Computed values

At the r2SCAN+rVV10 level, WAs₂Te₂ in P3m1, #156 (remark: without LO-TO splitting) shows a highest phonon wavenumber at q = 0 (without LO–TO splitting) of 315 cm⁻¹.

At the r2SCAN+rVV10 level, LiBaP in P6̄m2, #187 shows a density of 3.87 g/cc, a ΔE vs. competing phases of 38 meV/atom and a cohesive energy Ec of 3.54 eV/atom.

At the r2SCAN+D4 level, AuAlTe₂ in Ibam, #72 shows an electron effective mass of 0.27 m₀.

According to an independent-particle absorption spectrum (r2SCAN, shifted to HSE06's gap), RbTe in P6̄2m, #189 (remark: by direct transitions alone, 2.04 eV above the indirect gap) has an absorption onset (α = 1 μm⁻¹) of 3.28 eV.

At the DFT-PBEsol level, Pd₃Be in P4/mmm, #123 shows an e-ph-limited resistivity at 300 K, minimised over current direction of 3.61 micro-ohm cm, a ratio of the resistivity along the least conductive direction to that along the most conductive of 2.88, a phonon-limited electrical resistivity at 77 K from the Ziman formula of 0.70 micro-ohm cm, a temperature coefficient of the phonon-limited resistivity at 300 K of 0.37 % per K, a Drude scattering time τ at 300 K of 28.2 fs and a plasma frequency (PBEsol) of 6.13 eV.

According to r2SCAN+rVV10, InGaPS in P-3m1 has a largest principal effective mass of holes of 2.05 m₀, a separation ΔE between the top valence band and the next lower band at the hole band edge of 0.64 eV, a smallest vertical gap to the next band up among states near the conduction band edge of 0.93 eV, a minimum splitting between the top two valence bands near the VBM of 0.46 eV, an energy separation between the CBM and the opposite-spin conduction band edge of 0.00 eV and an absolute VBM offset between spin channels of 0.00 eV.

At the the Bethe-Salpeter equation (on r2SCAN's bands) level, Li₂VO₂N in Cmcm, #63 shows an Eb^BSE (lowest singlet exciton) of 1.200 eV, an E(first bright exciton) − E(S1) of 19 meV, a total oscillator strength f_tot of the first bright exciton of 4.06 per nm³ and an exciton singlet–triplet splitting of 83.5 meV.

At the r2SCAN, for the best-conducting or the mean polarisation level, CaLuNi2P2 in P63/mmc shows a lowest plasmon excitation energy (polarization-averaged or polarized along the best-conducting direction) of 16.99 eV.

At the r2SCAN+rVV10 level, Cd₇Sb₂ in R3̄m, #166 shows a spectrally averaged (700–1350 nm) volume-normalised absorption of a small nanosphere in water of 1.9 μm² per μm³ and a spectrally averaged (400–700 nm) volume-normalised absorption of a small nanosphere in water of 8.4 μm² per μm³.

According to DFT (r2SCAN), BaBe₄O₅ in Fmm2, #42 has a density of 3.71 g/cc and a cohesive energy Ec of 6.03 eV/atom.

According to hybrid DFT (HSE06), Rb₂PtS₂ in Immm, #71 has a calculated Eg of 2.4 eV.

At the r2SCAN+rVV10 level, Ti₂CSb₂ in P3̄m1, #164 shows a formation energy from the elements of -0.6 eV/atom.